amorphous multicomponent oxide with In, Ga and Zn cations in a mole ratio of 5:1:6, O atom (bonded to 3 In and 1 Zn; 3.18 Å from the defect) at interstitial H (charge -1; as a hydroxyl; nearest metals Zn at 2.3 Å, Zn at 2.4 Å, Zn at 2.8 Å, Zn at 2.8 Å and In at 2.8 Å)
functional: HSE06 on r²SCAN geometries
remark: such values missed their lab check; a learned potential made the glass; it may ionize in a larger cell; metals trap two of the electrons, and in HSE06 such forms are almost never as stable as charge +1; includes a lasting rearrangement of the glass
oxygen-17 quadrupolar coupling C_Q: -1.68 MHz

reaction hfac* → CF3C(O)CC(CF3)O* + H* on Al-terminated θ-CuAl2(001), hfac: hexafluoroacetylacetonate
functional: harmonic transition-state theory on optB88-vdW//rev-vdW-DF2
remark: the same calculation in rev-vdW-DF2 missed its lab check on barriers; the surface itself rearranges; the saddle has no imaginary mode on a rigid slab; a much lower path may exist
log10 of the forward rate constant in s⁻¹ at 200 °C: -8.9
log10 of the forward rate constant in s⁻¹ at 300 °C: -5.0
log10 of the forward rate constant in s⁻¹ at 400 °C: -2.3

gaseous Al(NEtMe2), name: (ethyldimethylamine)aluminium
functional: ωB97X-D3(BJ)
Al–N interatomic distance: 2.233 Å

low-k organosilicate glass (SiCOH) with a 1:1 CH3:Si ratio (Si₂₂C₂₂O₃₃H₆₆ supercell), reaction Si-O + H2O → Si-OH + H-O of one molecule with one Si-O bond, in the final state after cleaving one typical 1.63 Å bond of a 130° Si–O–Si bridge, attacked Si center with 3 O and 1 C ligands, leaving O linked to 2 Si
functional: r²SCAN+rVV10
remark: the glass is a bond-switching model
internuclear distance r between the attacked silicon and the leaving oxygen: 3.05 Å
interatomic distance from the attacked Si center to the O of the reacting molecule: 1.65 Å
interatomic distance between the reacting molecule's O and the migrating H: 1.85 Å
O(leaving)–H(transferred) distance: 0.98 Å

the Zr adatom on Al/Zr-terminated CrB-type ZrAl(111), ideal cut, lowest-energy termination
functional: GGA-PBEsol
remark: not checked against measurements; uses lower magnetic states in which it wasn't relaxed
E_form^eff (T = 300 °C, vs. bulk crystal at exact stoichiometry): 1.18 eV

gas-phase dissociative electron attachment e⁻ + AlPhCl → AlCl⁻ + Ph
functional: B2GP-PLYP-D3(BJ)//ωB97X-D3(BJ)
remark: not checked against measurements
thermodynamic threshold (T = 0 K): 1.90 eV

gas-phase reaction Mo(NtBu)2(NEtMe)2 → Mo(NtBu)2(NEtMe) + NEtMe
functional: PBE0-D3(BJ)
remark: not checked against measurements
DH_298 (bond dissociation enthalpy): 302.9 kJ/mol
reaction entropy ΔSr (298 K, 1 bar): 214 J/(mol K)

reduced-density amorphous InGaZnO₄ (ρ = 5.53 g cm⁻³), Zn atom (bonded to 4 O; 3.72 Å from the defect) at an O vacancy (charge 0; the missing O was bonded to 1 Ga and 3 Zn; nearest metals Zn at 1.7 Å, Ga at 1.8 Å, Zn at 2.2 Å, Zn at 3.3 Å and Zn at 3.5 Å)
functional: r²SCAN
remark: such values missed their lab check; a learned potential made the glass; the sign means little, as η is near 1
C_Q (e²qQ/h) of ⁶⁷Zn: 27.8 MHz
ηQ: 0.91

splitting of molecularly adsorbed N₂ into 2 N adatoms on the Si-terminated PtSi(011) facet (axes ordered b < a < c)
functional: r²SCAN+rVV10//rev-vdW-DF2
remark: the same calculation in rev-vdW-DF2 missed its lab check; a structure isn't fully relaxed; the surface itself rearranges; a much lower path may exist
forward activation barrier from the adsorbed reactant: 3.13 eV
transition-state energy referenced to the vapor-phase reactant: 3.01 eV

amorphous MoO₃ slab with a surface OH density of 4.1 per nm², modeling the native oxide on molybdenum, reaction [C6H6N]* + MoO2Cl2 → Cl* + [C6H6N]MoO2Cl at a full inhibitor layer of aniline (bound by aniline + OH* → C6H6N* + H2O; 2.7 per nm²), lateral cell area 1.46 nm², under 10 Pa of gas
functional: transition-state theory on optB88-vdW//r²SCAN+rVV10
remark: not checked against measurements; an unconfirmed saddle; one patch of a glass that a learned potential made; with estimated vibrations
log10 of the site-normalised net rate (s⁻¹) at 250 °C, parallel reactions not considered: -4.4
log10 of the site-normalised net rate (s⁻¹) at 400 °C, parallel reactions not considered: -3.7
log10 of the site-normalised net rate (s⁻¹) at 550 °C, parallel reactions not considered: -3.1

additional lithium atom in the amorphous LaAlO₃ matrix, charge: +1, configurational average over supercells
functional: HSE06 on r²SCAN geometries
remark: not checked against measurements; a learned potential made the glass
migration barrier over 10 Å from the lowest-energy site: 1.59 eV

perovskite-type SrTiO₃, (001)-oriented film, in-plane lattice constants fixed to those of CaRuO₃, space group I4cm
functional: r²SCAN+rVV10
remark: not checked against measurements
average distance from Sr to its bonded neighbors: 2.699 Å
shortest Sr bond length: 2.556 Å
CN_eff(Sr): 11.0
maximum displacement of strontium atoms from their ideal sites: 0.07 Å
average distance from Ti to its bonded neighbors: 1.932 Å
shortest Ti bond length: 1.878 Å

Ru_Ni at the Σ5 (310)[001] STGB of CsCl-type NiAl, one solute per 0.78 nm² of boundary area
functional: RPBE
remark: not checked against measurements
Δ(2γ_int) per solute atom in the Rice-Wang model, solute in the as-cleaved position (negative = embrittling): 0.53 eV

MgCp2 adsorbed on bare Ir(111), undissociated, 0.98 molecules/nm²
functional: r²SCAN+rVV10
remark: partly dissociated, with a bond stretched by over 18%
shortest interfacial Mg-Ir bond, adsorbate Mg to substrate Ir: 2.70 Å
shortest interfacial C-Ir bond, adsorbate C to substrate Ir: 2.19 Å
largest Δr(Mg–C) upon adsorption: 0.527 Å
largest change in C–C bond distance upon adsorption: 0.051 Å
largest Δr(C–H) upon adsorption: 0.021 Å

amorphous multicomponent oxide with In, Ga and Zn cations in a mole ratio of 2:1:1, Zn atom (bonded to 4 O; 2.01 Å from the defect) at an O vacancy (charge +2; the missing O was bonded to 2 Ga and 1 Zn; nearest metals Zn at 2.0 Å, Ga at 2.2 Å, Ga at 2.3 Å, Ga at 2.5 Å and Ga at 3.3 Å)
functional: HSE06 on r²SCAN geometries
remark: such values missed their lab check; a learned potential made the glass
C_Q (e²qQ/h) of ⁶⁷Zn: 25.6 MHz

bare RuAl(110), surface Ru atom (bonded to 6 Al and 4 Ru, and to Ti of the adsorbate; 0.1 Å below the adsorbate-free surface's top heavy atom) beside reacted TiCl4 (split into Cl3Ti (on Al and Ru) and Cl (on Al and Ru)), coverage 1.00 per nm²
functional: r²SCAN+rVV10
remark: other products may be lower
shortest Ru-Al bond distance: 2.58 Å
longest Ru-Al bond distance: 2.63 Å
minimum Ru–Ru bond length: 2.88 Å
longest Ru–Ru bond: 2.95 Å
Ru(surface)-Ti(adsorbate) bond distance: 2.14 Å

Hf₀.₅Zr₀.₅O₂ (polar orthorhombic Pca2₁) doped with Sr on 6.25% of the cation sublattice and charge-balanced by vacancies on 3.12% of O sites, σ = 0, one Hf₁₅Zr₁₅Sr₂O₆₂ SQS supercell, coherent polarization reversal with polar/spacer layer exchange
functional: HSE06 on r²SCAN+rVV10 geometries
calculated bandgap energy (at the transition state): 5.35 eV

cluster of 5 Cu atoms on adsorbate-free Ge(100) in the p(2×2) buckled-dimer reconstruction, unreacted with the surface
functional: rev-vdW-DF2
remark: the same calculation in r2SCAN+rVV10 missed its lab check; may include a change of the surface itself; an atom lies within the surface
energy of the heaped or upright form less the flat-lying form: -0.32 eV

LaF3(0001), reaction La* + 3 F* + CH3CN(g) → La vacancy + LaF3(CH3CN)(g) at a top La atom (originally bonded to 9 F), 1.33 nm² cell
functional: r²SCAN+rVV10
remark: not checked against measurements
net reaction energy per atom removed: 5.41 eV

gas-phase reaction [In(NHMe)3]2 → 2 In(NHMe)3
functional: r²SCAN-D4//PBE0-D3(BJ)
remark: not checked against measurements
enthalpy change of dissociation at 298 K: 197.7 kJ/mol

the aqueous cleavage of the Si-N bond of Si(NHSiH3)2(OH)-NHSiH3 (a cluster model of silicon nitride) by OH⁻ with N(CH3)4⁺, 3 further explicit waters, etchant at 1 mol/L, its parts already together, an alternative to the lowest path found, associative path
functional: PBE0-D3(BJ)/SMD//B3LYP-D4
remark: this method missed its lab check; ωB97M-V's Si-N barriers are far below those from measured etch rates
maximum Gibbs energy rise from the reactants or any minimum to a later transition state at 25 °C: 63.2 kJ/mol

Si₂N₂O (amorphous, surface groups per nm²: 1.7 NH₂, 3.4 OH, 3.4 NH), etch step (*NH)2(*O)Si(OH) + HF(g) + NH3(g) → (*NH)2(*O)SiF + H2O(g) + NH3(g) (HF replacing OH, with NH3 as the proton's relay), at the silicon atom that originally has 1.62 and 1.66 Å Si-O bonds and 1.70 and 1.73 Å Si-N bonds, losing the 1.62 Å bond, 1.18 nm² per cell
functional: r²SCAN+rVV10
remark: one patch of a glass that a learned potential made; one site of one small amorphous model; the saddle covers only a later part of the step; the surface is metastable, as it has a lower form
calculated band gap of the thin slab at the transition state, including surface states: 4.11 eV

clean (100) surface of tungsten, one impact of a neutral 15 eV He atom, incident along the normal, on a line that passes 1.65 Å from W at the top and 1.80 Å from W at the top, slab at 0 K, at the moment of the greatest force on the projectile
functional: PBEsol on r²SCAN geometries
remark: not checked against measurements; one trajectory, not a mean
potential energy relative to the slab at rest and the projectile at infinity: 13.59 eV

α-gallia (R-3c), point defect In_Ga, neutral defects, 1 × 10²⁰ cm⁻³, directionally averaged
functional: PBEsol (partly with r²SCAN force constants) + T-matrix and Boltzmann transport
remark: the same calculation in r2SCAN missed its lab check
phonon thermal conductivity degradation (T = 300 K): 5.0 %
increase in thermal resistivity at 300 K: 3.4 m K/kW